Simulation summary

crystal	case	theory	remark	result
Si-terminated fluorite NiSi2(111) / 7 atomic planes of N-terminated rock-salt TaN(111) / Si-terminated fluorite NiSi2(111) junction	bottom-up layer order, 3:4:3 surface meshes in the common cell, largest strain 3%, in-plane misorientation of close-packed rows 30° between layers 1 and 2 and 30° between layers 2 and 3, crystal axes of the two leads aligned	r2SCAN	an idealized interface	perpendicular distance from the topmost atomic plane of TaN to the first atomic plane of the NiSi₂ above 1.56 Å; minimum N-Si distance at the interface between the TaN and the upper NiSi₂ 1.79 Å; minimum N-Ni distance at the interface between the TaN and the upper NiSi₂ 2.60 Å; minimum Ta-Si distance at the interface between the TaN and the upper NiSi₂ 2.69 Å; minimum Ta-Ni distance at the interface between the TaN and the upper NiSi₂ 2.90 Å
Zr(OH)₃(OSi(OH)₃) → Zr(OH)₃(OP(O)(OH)₂) step in water (H₃PO₄ consumed, Si(OH)₄ produced)	1 M undissociated species in pure water, implicit solvent only	LC-ωPBE-D3(BJ)/SMD//B3LYP-D4	checked against only a few measurements	ΔG_rxn at 25 °C -12.2 kJ/mol
gaseous TiClBr2⁻	triplet, anion of: dibromochlorotitanium	PBE0-D3(BJ)//ωB97X-D3(BJ)	the singlet is spin-contaminated, so the true gap is probably about twice this	singlet–triplet electronic energy gap (E_S − E_T) 0.32 eV
underdense amorphous InGaZnO₄ of density 5.24 g/cm³	Zn atom (with a share of the trapped electrons; neighbours O at 1.95, 1.99 and 2.03 Å; nearest metal Ga at 2.47 Å; 1.5 Å from the defect) at an O vacancy holding one H (charge -1; as H on metal; the missing O was bonded to 2 Ga and 1 Zn; nearest metals Zn at 1.5 Å, Ga at 1.7 Å, Ga at 2.1 Å, In at 3.3 Å and In at 3.8 Å)	HSE06 ΔSCF on r²SCAN geometries	not checked against measurements; a learned potential made the glass; metals trap two of the electrons, and in HSE06 such forms are almost never as stable as charge +1; without the cell's charged background, about 0.2 eV higher per unit of positive charge	core-electron binding energy shift ΔCEBE of Zn 2p from the Zn mean in the defect-free film -0.49 eV
wz-AlN:Zn,Hf with 16.7% Zn and 16.7% Hf as percentages of all cation sites	(0001) film, -3% biaxial strain, one Al₃₂Zn₈Hf₈N₄₈ SQS, single-domain	PBEsol	not checked against measurements	elastic constant C11 328 GPa; elastic constant C12 162 GPa; elastic constant C13 127 GPa; elastic constant C33 314 GPa; elastic constant C44 70 GPa
perovskite SrTiO3 with 1 Mg for Ti and 2 Nb for Ti in 8 formula units	lowest arrangement found, stress-free, space group P1, pseudocubic axes a ≤ b ≤ c	r²SCAN+rVV10	not checked against measurements; its symmetry isn't settled; omits the quantum motion that keeps real SrTiO3 non-polar; includes local shifts around the defects	site-averaged Ti polar displacement δ_a 0.010 Å; average b-axis polar displacement of titanium atoms 0.020 Å; mean polar off-centring of titanium along the c axis 0.051 Å
gas-phase dissociative ionization e⁻ + AlMeI → AlMe + I⁺ + 2 e⁻	-	r²SCAN-D4//ωB97X-D3(BJ)	not checked against measurements	thermochemical threshold at 0 K 12.89 eV
the aqueous equilibrium [Ti(OH)4(H2O)2] + C4H6O6 ⇌ [Ti(C4H4O6)(OH)2(H2O)2] + 2 H2O	ligand, in any protonation state: L-tartrate	LC-ωPBE-D3(BJ)/SMD//B3LYP-D4 with no outer waters	not checked against measurements, and ωB97M-V/SMD's mean absolute error on binding constants is 8.1 log units	log K value for the reaction at 25 °C 11.7